First-principles data

Q: What does DFT (r2SCAN) give for MgGa2S4 (P-42m)?
A: The electron effective mass is 0.25 mₑ.

Q: What does DFT (PBEsol) give for Ba2SrCaSe4 (Cmmm) (remark: doubtful)?
A: The electron effective mass is 0.39 mₑ.